Within r2SCAN, a substitutional In impurity at the Ce site (In(Ce)) in ceria (cerium dioxide) (remark: the spin is unsure) is found to have an unpaired electron count at charge +2 of 1, an unpaired electron count at charge +1 of 0.0, an unpaired electron count at charge -1 of 0.0 and a m_loc(In), q = +2, PAW-sphere projection of -0.01 μB. Within r2SCAN, interstitial Na in C in Fd-3m (remark: a lower state may be missing) is found to have an unpaired electron count at charge +1 of 0.0, an unpaired electron count at charge 0 of 1 and a m_loc(Na), q = 0, PAW-sphere projection of 0.00 μB. Within r2SCAN, a Mo interstitial defect (Mo(i)) in t-zirconium dioxide (remark: the spin is unsure; a lower state may be missing) is found to have an unpaired electron count at charge +6 of 0.0, an unpaired electron count at charge +5 of 1, an unpaired electron count at charge +3 of 1 and an unpaired electron count at charge +2 of 0.0. Within r²SCAN+rVV10, a substitutional In impurity at the Mo site (In(Mo)) in hexagonal molybdenum ditelluride (remark: the spin is unsure) is found to have an unpaired electron count at charge +1 of 2, an unpaired electron count at charge -2 of 1, a m_loc(In), q = +1, PAW-sphere projection of -0.01 μB and a m_loc(In), q = -2, PAW-sphere projection of 0.00 μB. Within r2SCAN, a Na interstitial defect (Na(i)) in rhombohedral LAO (remark: a lower state may be missing) is found to have an unpaired electron count at charge +1 of 0.0 and an unpaired electron count at charge 0 of 1. A substitutional B impurity at the In site (B(In)) in c-indium(III) oxide (at the 24d position, 6 × O at ⟨d⟩ = 2.19 Å) was studied in r2SCAN, where its unpaired electron count at charge +4 equals 0.0, its unpaired electron count at charge +3 equals 1, its unpaired electron count at charge +2 equals 0.0, its unpaired electron count at charge +1 equals 1, its unpaired electron count at charge 0 equals 0.0 and its m_loc(B), q = +3, PAW-sphere projection equals -0.01 μB. A Cl interstitial defect (Cl(i)) in zincblende boron phosphide in F-43m was studied in r2SCAN (remark: the spin is unsure; a lower state may be missing), where its unpaired electron count at charge +1 equals 0.0, its unpaired electron count at charge 0 equals 1 and its m_loc(Cl), q = 0, PAW-sphere projection equals 0.04 μB. A F interstitial defect (F(i)) in B-tantala in C2/c was studied in r2SCAN (remark: the spin is unsure; a lower state may be missing; the guest may have taken a host atom's site), where its unpaired electron count at charge +3 equals 0.0, its unpaired electron count at charge +2 equals 1, its unpaired electron count at charge +1 equals 0.0 and its m_loc(F), q = +2, PAW-sphere projection equals 0.00 μB.